DFT results

## Si_2O≡Si dangling bond near the Si(001)/HfSiO4 interface, 0.6 Å into the Si from interface 2, the lower (001) face of Si against HfSiO4, total charge +1, reaction: Si-H + H on an anion → bare Si + H2
HSE06 results
remark: one path at one site in one model; the reactants have a lower arrangement; this method missed its lab check
energy of the initial state relative to the neutral dangling bond alone, H2 in the gas and a hole at the valence edge of Si: -0.93 eV

## atomic N adsorbed on chlorinated rutile TiO2(110), with 2.6 terminal Cl and 2.6 bridging Cl per nm², coverage 0.87 per nm², reacted: NCl (with Cl from the surface, on Ti)
ωB97M-V//r2SCAN+rVV10 results
remark: not checked against measurements; depends on the slab's thickness; other products may be lower
reactive adsorption energy from the gas (negative if exothermic): -1.69 eV

## H-covered Ru(0001) (θ = 1 ML, fcc sites), Cl atom (bonded to 3 Ru of the surface) of adsorbed atomic Cl, adsorbate coverage of 0.99 per nm²
RPBE ΔSCF on r2SCAN+rVV10 geometries results
remark: not checked against measurements
core-level Cl 2p3/2 binding-energy shift (relative to Cl bonded to H in gaseous HCl, after adding the adsorbate-free surface's work function): -4.09 eV

## monoclinic hafnium dioxide in P21/c, Ir_Hf, N↑ − N↓ equivalent to 0 μB at q = -1 and 1 μB at q = -2
DD-r2SCAN results
remark: a lower electronic state was found; one charge is never the lowest (negative U); the host also self-traps holes; such values missed their lab check
vertical emission energy if radiative (hole capture at charge -2): 1.78 eV

## a-Al2O3 slab with 7.2 surface OH per nm², reaction [C5H7O2]* + Mo(PhEt)2 → [C5H7O2]Mo(PhEt)* + PhEt (Mo(PhEt)2 = bis(ethylbenzene)molybdenum) at a full inhibitor layer of acetylacetone (enol) (bound by Hacac + OH* → C5H7O2* + H2O; 3.6 per nm²), less one molecule per cell,, A = 1.11 nm², P = 10 Pa
transition-state theory on optB88-vdW//r2SCAN+rVV10 results
remark: not checked against measurements; a lower path may exist; crowded by its periodic images; from a constrained structure, not a true saddle; one patch of a glass that a learned potential made; the slab has a lower form; with estimated vibrations
log10 of the net rate per site in s⁻¹, ignoring competing reactions (150 °C): -24.9
log10 of the net rate per site in s⁻¹, ignoring competing reactions (250 °C): -20.6
log10 of the net rate per site in s⁻¹, ignoring competing reactions (350 °C): -17.6

## cleavage of the Si–O bond by H2O2 (O–O bond retained) in water for the Si(OH)F2-OSiH3 cluster model of SiO2, microsolvated by 3 extra waters, 1 mol/L etchant, associative route
LC-ωPBE-D3(BJ)/SMD//B3LYP-D4 results
remark: this method missed its lab check
Gibbs energy barrier at 25 °C (largest rise from the reactants or any minimum reached first): 75.1 kJ/mol
log10 of the Eyring rate per bond in s⁻¹ (25 °C, 1 mol/L of etchant): -0.4

## isolated Ar⁰–Ba⁰ atom pair, different orbitals for different spins, lowest state found
scalar-relativistic r2SCAN results
remark: spin-contaminated, so the true ground state's may differ
net number of unpaired spins (0.3 Å apart): 2
net number of unpaired spins (0.4 Å apart): 0.00
net number of unpaired spins (1.3 Å apart): 0.00

## orthorhombic molybdenum(VI) fluoride
RPBE//rev-vdW-DF2 results
remark: not checked against measurements; has imaginary modes
harmonic free energy of formation at 200 °C (from solid Mo and F2 gas at 1 bar): -2.126 eV/atom
harmonic free energy of formation at 300 °C (from solid Mo and F2 gas at 1 bar): -2.065 eV/atom
harmonic free energy of formation at 400 °C (from solid Mo and F2 gas at 1 bar): -2.005 eV/atom